crystal & space group & case & functional & remark & result \\
\hline
ordered Cd$_{0.5}$Zn$_{0.5}$SiSb$_{0.5}$P$_{1.5}$ & P1 & pressurized to 4 GPa & RS-DDH & - & calculated smallest direct gap 1.422 eV \\
ordered Ta$_{1.5}$Nb$_{0.5}$W$_{3}$Co & Immm & - & DFT-PBEsol & - & magnetic moment 0.07 μB/atom \\
NiSi & Pmmn & - & DFT-r2SCAN & - & density of states within about 0.2 eV of the Fermi level 0.256 states/eV per atom; mean Fermi velocity 6.130 10⁵ m/s \\
ordered CoNiAs$_{0.25}$P$_{0.75}$ & I4mm & - & DFT-HSE06 & - & formation energy -0.32 eV/atom \\
HfNb$_{2}$ & Cmmm & fixed TaNb$_{2}$ cell & DFT-HSE06 & without LO-TO splitting & highest zone-center phonon 229 cm-1 \\
Ni7Ge & Fm-3m & +3.6% biaxial strain in the (001) plane & DFT-PBEsol & - & density of states within about 0.2 eV of the Fermi level 1.340 states/eV per atom; spin polarisation near the Fermi level -60.50 %; largest spin moment on one atom 0.574 μB; energy relative to the unstrained cell 16.93 meV/atom; mean in-plane stress, positive in tension 6.264 GPa \\
HfZr4 & Immm & - & DFT-PBEsol & without LO-TO splitting & highest zone-center phonon 170 cm-1 \\
ReTe$_{2}$ & P6$_{3}$/mmc & - & r²SCAN+rVV10 & - & volume 26.3 Å³/atom \\
ordered HgS$_{0.2}$Se$_{0.2}$Te$_{0.6}$ & Cm & - & DFT-r2SCAN & - & volume 32.2 Å³/atom \\
Ra$_{2}$LaBiO$_{6}$ & R$\bar{3}$ & - & B1WC & - & calculated smallest direct gap 3.591 eV \\
ordered Hf$_{0.75}$Zr$_{0.25}$C & P$\bar{6}$m2 & - & DFT-PBEsol & - & density of states within about 0.2 eV of the Fermi level 0.133 states/eV per atom \\
YRhCoP$_{2}$ & I$\bar{4}$m2 & fixed CaRhCoP$_{2}$ cell & DFT (LDA) & - & magnetic moment 0.00 μB/atom \\
Sr$_{3}$Ga$_{4}$ & Immm & - & DFT-PBEsol & without LO-TO splitting & highest zone-center phonon 205 cm-1 \\
CdBe$_{2}$STe$_{2}$ & C222 & - & PET-OMAD-S (machine-learned potential) & - & lowest optical phonon at the zone centre (negative if imaginary) 30.17 cm⁻¹ \\
ordered Sn$_{0.5}$Ge$_{0.5}$ & C2/m & pressurized to 2 GPa & DFT-PBEsol & - & lowest optical phonon at the zone centre (negative if imaginary) 36.89 cm⁻¹ \\
TiVSi & P4/nmm & - & DFT-r2SCAN & - & lattice constant a 3.524 Å; lattice constant c 6.941 Å; density 4.890 g/cm³; mean distance to the nearest neighbour 2.537 Å \\
MoGeSi & F222 & fixed TiGeSi cell & DFT-r2SCAN & - & density of states within about 0.2 eV of the Fermi level 0.132 states/eV per atom \\
Ta$_{2}$TiNi & P4mm & - & DFT-r2SCAN & - & volume 15.8 Å³/atom \\
ordered W$_{0.25}$Mo$_{0.75}$ & Cmmm & - & PET-MAD-S 1.6 (machine-learned potential) & - & lowest optical phonon at the zone centre (negative if imaginary) 91.86 cm⁻¹ \\
ordered HfSi$_{0.5}$Ge$_{0.5}$ & Amm2 & - & DFT-r2SCAN & - & electron-phonon coupling constant λ 0.195; electrons' mean free path at 300 K 15.48 nm \\
SrSc2TiO6 & P-3m1 & - & PET-OMAD-S (machine-learned potential) & without LO-TO splitting & highest zone-center phonon 796 cm-1 \\
AgGaGeSe$_{4}$ & I$\bar{4}$ & uniaxially strained by +2.4% along [100] & vdW-DF-C09 & - & volume 25.1 Å³/atom \\
Na$_{2}$AgBi & Cmcm & - & DFT-PBEsol & - & hole mass (harmonic mean over directions) 0.321 m_e; shear modulus (Hill average) 13.87 GPa; Young's modulus (Hill average) 35.01 GPa; Poisson's ratio (Hill average) 0.262; longitudinal speed of sound in a polycrystal 2.766 km/s \\
Ge$_{2}$Se$_{3}$ & R$\bar{3}$m & - & mBEEF & doubtful: it includes the strain energy of another functional's geometry & formation energy -0.09 eV/atom \\
Ca$_{2}$Ir & Fm$\bar{3}$m & - & WC & - & density of states within about 0.2 eV of the Fermi level 0.806 states/eV per atom; mean Fermi velocity 3.851 10⁵ m/s \\
ordered AsSeI$_{0.25}$Br$_{0.75}$ & Cm & - & HSE06+D3(BJ) & - & formation energy -0.35 eV/atom \\
PdRuF$_{6}$ & R$\bar{3}$ & - & PBEsol+DMFT & - & largest lasting moment of a d shell in the paramagnet 1.875 μB; largest instantaneous moment of a d shell 2.086 μB \\
Zn$_{7}$Se$_{2}$S$_{4}$Te & Cm & - & PET-OMAD-S (machine-learned potential) & - & formation energy -0.70 eV/atom \\
ZrGe & P6$_{3}$/mmc & - & DFT-r2SCAN & - & density of states within about 0.2 eV of the Fermi level 0.328 states/eV per atom; mean Fermi velocity 4.908 10⁵ m/s; Drude plasma energy (mean over directions) 3.218 eV; Drude plasma energy (in the basal plane) 3.081 eV; Drude plasma energy (along c) 3.476 eV; resistivity times mean free path, ρλ (mean over directions) 26.80 10⁻¹⁶ Ω m² \\
Fe2Co2Al & R-3m & - & DFT-PBEsol & without LO-TO splitting & highest zone-center phonon 365 cm-1 \\
AlVO$_{4}$ & P2/c & - & PBEsol+U & - & mean electronic relative permittivity 6.651; long-wavelength refractive index (mean over directions) 2.579 \\
LiTaN2 & I-42d & - & DFT-r2SCAN & - & density 6.830 g/cm³; mean distance to the nearest neighbour 1.996 Å; lattice constant a 4.793 Å; lattice constant c 9.138 Å; mean distance from the Li site to its 4 nearest neighbours 2.155 Å \\